Computed values

Task: estimate the DFT (r2SCAN) result for Pd9TaSc2 (P4/mmm, no. 123).
Answer: elastic shear modulus 86.4 GPa, Young's modulus 223 GPa, Poisson ratio (ν) 0.29, density ρ 11 g/cc, K 178 GPa and universal elastic anisotropy index 0.30